Simulation summary

At the scalar-relativistic ωB97M-V level, an isolated neutral He–Pd atom pair (lowest electronic state found, relative to the separate atoms) (remark: not checked against measurements) shows an energy relative to the separated atoms at R = 1.3 Å of 3.090 eV, an energy relative to the separated atoms at R = 1.4 Å of 1.796 eV, an energy relative to the separated atoms at R = 1.5 Å of 1.033 eV, an energy relative to the separated atoms at R = 1.6 Å of 0.591 eV, an energy relative to the separated atoms at R = 1.8 Å of 0.194 eV and an energy relative to the separated atoms at R = 2 Å of 0.067 eV. According to RPBE//rev-vdW-DF2, the dissociation of adsorbed IrF2 into adsorbed IrF and F on Ir(211) (remark: this method puts whole depositions too far uphill) has an energy of reaction with all species adsorbed separately of -0.89 eV. According to HSE06 on r²SCAN geometries, an O atom (bonded to 2 Ga; to 1 In and 2 Ga without the defect; 3.52 Å from the defect) at an O vacancy (charge 0; the missing O was bonded to 2 In and 1 Ga; nearest metals Ga at 1.9 Å, In at 1.9 Å, In at 2.4 Å, Zn at 3.3 Å and Zn at 3.4 Å) in low-density a-InGaZnO4 (ρ = 4.75 g/cm³) (remark: such values missed their lab check; a learned potential made the glass; the structure isn't a minimum in HSE06) has a ¹⁷O quadrupole coupling constant (C_Q) of -4.76 MHz. At the DFT-PBEsol level, wurtzite AlN co-doped with Ca (16.7% of cation sites) and Sn (16.7% of cation sites) (stress-free, one quasi-random Al32Ca8Sn8N48 cell) shows a low-frequency dielectric constant for E ⊥ c, clamped cell of 10.17 and a static dielectric constant along c at fixed strain of 11.97. According to DFT (r2SCAN), a Zn atom (bonded to 5 O; to 4 O without the defect; 3.22 Å from the defect) at an O vacancy (charge 0; the missing O was bonded to 3 In and 1 Ga; nearest metals In at 1.5 Å, In at 1.9 Å, Ga at 2.4 Å, In at 2.8 Å and Zn at 3.2 Å) in amorphous In-Ga-Zn oxide (In:Ga:Zn = 2:1:1) (remark: not checked against measurements; a learned potential made the glass; includes a lasting rearrangement of the glass; with the core hole its sign may differ) has a Zn 1s BE shift (initial state only) vs. mean Zn BE of the defect-free film of -0.06 eV and an initial-state contribution to the Zn 1s binding energy shift, referenced to the same atom with no defect present of -0.29 eV. According to RPBE//r²SCAN+rVV10, the etch step (*Si)3SiH + NH3(g) → (*Si)2SiH(NH2) + *SiH (NH3 breaking the Si-Si back bond) on Si(111) covered by 1 ML H (one per top Si atom) (1.15 nm² cell) (remark: r2SCAN+rVV10 missed its lab check on barriers) has an intrinsic barrier from the adsorbed state of 2.07 eV, a transition-state energy relative to the separated reactants of 2.16 eV, a reverse barrier of 0.95 eV and an overall barrier (largest rise from any state to a later one) of 2.16 eV. At the r²SCAN+rVV10 level, the etch step HBr(g) → Br (on 3 Y) + H (on 1 O) (HBr splitting its H-Br bond, starting over Y and O) on fluorinated bixbyite Y2O3(111) at a bridging F coverage of 3.1 nm⁻² (1.94 nm² cell) shows a vacuum-referenced highest occupied eigenvalue of the slab prior to the step of -6.08 eV, a lowest unoccupied orbital energy of the initial slab on the absolute vacuum scale of -1.84 eV and a change in the slab's outward dipole per simulation cell from the unreacted surface to the products before desorption of -0.26 e Å. According to HISS, interstitial H in amorphous In-Ga-Zn-O with an In:Ga:Zn atomic ratio of 2:1:3 (mean over sites, Fermi level at the conduction band minimum, against ½H2) (remark: a learned potential made the glass; not checked against measurements) has an E_f (q = +1) of -0.51 eV and an E_f (q = -1, hydride only at q = -1) of 0.86 eV.